{"compound": "Ag2TeI4", "space_group": "I4/m", "method": "DFT-HSE06", "computed band gap E_g [eV]": 2.31}
{"compound": "triclinic C9H14O3", "space_group": "P-1, triclinic", "method": "r2SCAN+rVV10", "hole effective mass at 3° from [011] [m0]": 21}
{"compound": "tetragonal Y-In-Sn compound YInSn2", "space_group": "I4/mmm, tetragonal", "method": "DFT-r2SCAN", "Fermi-level DOS including spin-orbit effects [per eV per atom]": 0.36}
{"compound": "triclinic MgNi2Fe3Sb(PO4)6", "space_group": "P1, triclinic", "method": "r2SCAN+U", "shortest P–O distance [Å]": 1.49, "shortest Fe–O distance [Å]": 1.92, "shortest Sb–O distance [Å]": 1.93, "shortest Mg–O distance [Å]": 2.01, "shortest Ni–O distance [Å]": 2.02}
{"compound": "rhombohedral Hf8C4N", "space_group": "R-3m, rhombohedral", "method": "DFT-r2SCAN", "C_abs/V of a small sphere in water (400–700 nm) [μm²/μm³]": 18, "C_abs/V of a small sphere in water (700–1350 nm) [μm²/μm³]": 7.0}
{"compound": "Ce2ZrSe5", "space_group": "Pnma", "method": "DFT-r2SCAN", "Ce 5d orbital occupancy per atom": 1.8, "Ce 4f orbital occupancy per atom": 1.2, "centre of gravity of the occupied Ce 4f states with respect to the top of the valence band [eV]": -0.31, "Zr 4d orbital occupancy per atom": 2.6, "Se 4p orbital occupancy per atom": 4.6, "centre of gravity of the occupied Se 4p states with respect to the top of the valence band [eV]": -2.92}
{"compound": "orthorhombic CrThO4(IO3)2", "space_group": "P212121, orthorhombic", "method": "DFT-r2SCAN", "Cr 3d orbital occupancy per atom": 3.9, "centre of gravity of the occupied Cr 3d states with respect to the top of the valence band [eV]": -3.58, "Th 6d orbital occupancy per atom": 1.3, "centre of gravity of the occupied Th 6d states with respect to the top of the valence band [eV]": -3.60, "Th 5f orbital occupancy per atom": 0.6, "centre of gravity of the occupied Th 5f states with respect to the top of the valence band [eV]": -2.25}
{"compound": "monoclinic TcIBr3", "space_group": "Cc, monoclinic", "method": "r2SCAN+rVV10", "hole effective mass at 3° from the a axis [m0]": 3.4, "hole effective mass at 3° from the normal to the ab plane [m0]": 6.8, "m_h* along b [m0]": 7.5}
{"compound": "hexagonal Zr-Rh-Pd-Zn compound Zr3Rh2PdZn3", "space_group": "P-62m, hexagonal", "method": "DFT-r2SCAN", "ε_2 at 0.5 eV excluding the intraband (Drude) term": 116, "ε_2 at 0.75 eV excluding the intraband (Drude) term": 57, "ε_2 at 1 eV excluding the intraband (Drude) term": 43, "ε_2 at 1.25 eV excluding the intraband (Drude) term": 23, "ε_2 at 1.5 eV excluding the intraband (Drude) term": 24, "ε_2 at 2 eV excluding the intraband (Drude) term": 20}
{"compound": "tetragonal Sc-Ta-Ir compound ScTa2Ir9", "space_group": "P4/mmm, tetragonal", "method": "DFT-r2SCAN", "average volume per atom [Å3/atom]": 14.9}
{"compound": "Li2BaSrH6", "space_group": "Fm-3m", "method": "r2SCAN shifted to the HSE06 gap", "energy at which direct absorption first reaches 10 per micrometre [eV]": 4.53, "direct optical absorption coefficient α at λ = 589 nm [per μm]": 0.00, "maximum theoretical PV efficiency for a 0.5-micrometer-thick absorber (direct absorption only) [%]": 0.4}
{"compound": "orthorhombic lithium chromium oxide Li4CrO4", "space_group": "Cmcm, orthorhombic", "method": "r2SCAN+U", "Cr 3d orbital occupancy per atom": 4.0, "centre of gravity of the occupied Cr 3d states with respect to the top of the valence band [eV]": -3.86, "O 2p orbital occupancy per atom": 5.2, "centre of gravity of the occupied O 2p states with respect to the top of the valence band [eV]": -3.76}